Simulation summary

a-InGaZnO (In:Ga:Zn = 1:3:6), In atom (with a share of the trapped electrons; neighbours O at 2.11, 2.24, 2.30 and 2.32 Å; nearest metal Zn at 2.89 Å; 1.76 Å from the defect) at an O vacancy (charge 0; the missing O was bonded to 1 In, 1 Ga and 1 Zn; nearest metals Ga at 1.7 Å, In at 1.8 Å, Zn at 2.5 Å, Zn at 3.3 Å and Zn at 3.5 Å); HSE06 on r2SCAN geometries (remark: such values missed their lab check, which had only other elements; a learned potential made the glass); indium-115 quadrupolar coupling C_Q -250 MHz; electric field gradient asymmetry parameter 0.23